{"formula": "Ta6NbMo", "sg": "Cmmm", "xc": "DFT (PBEsol)", "density of states N(E) averaged over approximately EF ± 0.4 eV [states/eV per atom]": 1.228}
{"formula": "NiPt (001) surface", "sg": "I41/amd", "case": "9.5 Å thick film", "xc": "DFT-LDA", "surface energy per unit area [J m-2]": 2.64}
{"formula": "Sc2Au3In (10-10) surface", "sg": "P-3m1", "case": "4.1 Å thick film", "xc": "r2SCAN+SOC", "work function Φ [eV]": 3.83}
{"formula": "Ba3MgFe2O9", "sg": "P-3m1", "case": "Mn_Fe defect, 1-in-6 replacement", "xc": "DFT (r2SCAN)", "net spin magnetic moment per cell [Bohr magnetons]": 1, "maximum site-projected spin moment [Bohr magnetons]": 2.453}
{"formula": "LaBiAl2O6", "sg": "Imm2", "case": "P_O defect (site 2 of 3), x_P = 4.17%", "xc": "hybrid DFT (HSE06)", "remark": "doubtful", "computed HOMO-LUMO energy gap ΔEHL [eV]": 0.900}
{"formula": "La3Zn2CdGa9", "sg": "F222", "xc": "BEEF-vdW", "atomic volume [Å³/atom]": 21.2}
{"formula": "Pt3SSe3Te2 (010) surface", "sg": "Cm", "case": "7.8 Å thick film", "xc": "SG4", "density of states N(E) averaged over approximately EF ± 0.2 eV [states/eV per atom]": 0.506}
{"formula": "CdCl2-type anhydrous magnesium chloride", "case": "ultrathin sheet, 4L", "xc": "rSCAN", "CBM depth below vacuum [eV]": 1.97}
{"formula": "ZrRuIrAl (110) surface", "sg": "F-43m", "case": "8.8 Å thick film", "xc": "DFT (r2SCAN)", "computed band-gap energy [eV]": 0.00}
{"formula": "BaHOCl (010) surface", "sg": "Pnma", "case": "4.8 Å thick film", "xc": "DFT (r2SCAN)", "distance between the top and bottom atomic planes of the slab [Å]": 3.998, "minimum interatomic distance [Å]": 0.968}
{"formula": "Mg3Ni5O8", "sg": "R-3m", "case": "Pd_Ni defect (site 1 of 3), 1-in-10 replacement", "xc": "r2SCAN+rVV10", "remark": "not the ground state; doubtful: the cells may be in different spin or electronic states, so their differences needn't come from the stated change", "substitution energy E_sub [eV]": 1.95}
{"formula": "Co2ZrSi2", "sg": "I4/mmm", "case": "V substituting for Zr, 1 in 5", "xc": "DFT-LDA", "density of states N(E) averaged over approximately EF ± 0.4 eV [states/eV per atom]": 0.666, "spin polarization around the Fermi energy [%]": 0.81, "net spin magnetic moment per cell [Bohr magnetons]": 0.163, "maximum site-projected spin moment [Bohr magnetons]": 0.160}
{"formula": "Sr2NbO4 (100) surface", "sg": "I4/mmm", "case": "6.0 Å thick film", "xc": "HSEsol", "work function Φ [eV]": 2.12}
{"formula": "Ag4CuIn (110) surface", "sg": "P4/mmm", "case": "8.4 Å thick film", "xc": "HISS", "computed band-gap energy [eV]": 0.00}
{"formula": "KInSbH (11-20) surface", "sg": "R3m", "case": "9.1 Å thick film", "xc": "DFT-LDA", "computed direct band gap [eV]": 1.100}
{"formula": "HfZrFe2Cu", "sg": "Cc", "xc": "OFR2", "remark": "doubtful: it includes the strain energy of another functional's geometry", "mixing enthalpy with respect to C2/c Zr2Fe2Cu and C2/c Hf2Fe2Cu [meV/atom]": 1.377}
{"formula": "La2FeGe4 (110) surface", "sg": "Amm2", "case": "7.6 Å thick film", "xc": "DFT (PBEsol)", "remark": "doubtful", "density of states N(E) averaged over approximately EF ± 0.2 eV [states/eV per atom]": 0.685, "spin polarization around the Fermi energy [%]": -10.87, "maximum site-projected spin moment [Bohr magnetons]": 1.994}
{"formula": "Ba2HfOS3", "sg": "Immm", "xc": "HISS", "computed width of the largest electronic gap close to EF [eV]": 3.081, "computed HOMO-LUMO energy gap ΔEHL [eV]": 3.081}
{"formula": "Zr3AlC", "sg": "Cmcm", "case": "Na_Zr defect (15-fold site), 1-in-18 replacement", "xc": "DFT (r2SCAN)", "cell parameter a [Å]": 3.407, "unit cell dimension b [Å]": 11.76, "c lattice constant [Å]": 9.144, "average distance from the impurity site to the 2 nearest atoms [Å]": 2.507, "relative change in volume per atom [%]": 0.546}
{"formula": "ordered In0.5Al0.5Sb", "sg": "P-4m2", "case": "V_In^0 defect, 32 atoms per supercell, pure elements as reference", "xc": "DFT (r2SCAN)", "E_form [eV]": 2.80}
{"formula": "Y3Sc2InN6", "sg": "Cm", "case": "P_N defect (next to 2 In, 3 Sc and 1 Y), 1-in-12 replacement", "xc": "hybrid DFT (HSE06)", "computed width of the largest electronic gap close to EF [eV]": 1.322, "computed HOMO-LUMO energy gap ΔEHL [eV]": 1.322}
{"formula": "ScPd4Au3 (100) surface", "sg": "I4/mmm", "case": "4.1 Å thick film", "xc": "DFT (r2SCAN)", "work function Φ [eV]": 4.94}
{"formula": "RuAsO4", "sg": "I41md", "case": "H_O defect (next to 2 As and 1 Ru), 1-in-16 replacement", "xc": "PBEsol+DMFT", "max. long-lived d moment (PM state) [Bohr magnetons]": 0.842, "largest instantaneous d-shell magnetic moment [Bohr magnetons]": 1.556}
{"formula": "CaPb2SnTe4", "sg": "P2/m", "case": "Al_Sn defect, 1-in-4 replacement", "xc": "DFT (r2SCAN)", "cell parameter a [Å]": 7.896, "unit cell dimension b [Å]": 4.533, "c lattice constant [Å]": 7.892, "average distance from the impurity site to the 6 nearest atoms [Å]": 3.010, "relative change in volume per atom [%]": -1.474}
{"formula": "Ga3Al4PAs6", "sg": "Cm", "case": "Al_Ga^0 defect (next to 2 As and 2 P), calculated in a cell of 28 atoms", "xc": "DFT (r2SCAN)", "average nearest-neighbor outward relaxation at the defect site [Å]": -0.001, "largest host-atom relaxation distance [Å]": 0.004}
{"formula": "MgPtPdAg", "sg": "Pmmm", "case": "Pt_Ag^0 defect, 32 atoms per supercell, pure elements as reference", "xc": "DFT (PBEsol)", "E_form [eV]": -0.19}
{"formula": "Hf3Ge2", "sg": "P4/mbm", "case": "Re substituting for Ge, 1 in 12", "xc": "DFT (r2SCAN)", "density of states N(E) averaged over approximately EF ± 0.4 eV [states/eV per atom]": 0.595}
{"formula": "MoAl12", "sg": "Im-3", "case": "Ni_Al defect, x_Ni = 2.08%", "xc": "MS-PBEl", "density of states N(E) averaged over approximately EF ± 0.4 eV [states/eV per atom]": 0.393}
{"formula": "Sr2LuNbO6", "sg": "P21/c", "case": "V_Lu^0 defect, calculated in a cell of 40 atoms", "xc": "DFT (r2SCAN)", "net spin magnetic moment per cell [Bohr magnetons]": 3, "maximum site-projected spin moment [Bohr magnetons]": 0.515}
{"formula": "CoTeBr", "sg": "Pmmn", "xc": "DFT-LDA", "density of states N(E) averaged over approximately EF ± 0.4 eV [states/eV per atom]": 1.308, "maximum site-projected spin moment [Bohr magnetons]": 0.001}
{"formula": "AgSe2O5", "sg": "P-1", "case": "neutral O vacancy (site 5 of 5), 32-atom cell", "xc": "HSE06+D3(BJ)", "remark": "doubtful: the cells may be in different spin or electronic states, so their differences needn't come from the stated change", "computed width of the largest electronic gap close to EF [eV]": 1.228, "computed HOMO-LUMO energy gap ΔEHL [eV]": 0.912}
{"formula": "ScNi4Cu", "sg": "F-43m", "case": "neutral Cu-on-Sc antisite, 24-atom cell", "xc": "HSE12", "density of states N(E) averaged over approximately EF ± 0.4 eV [states/eV per atom]": 0.536}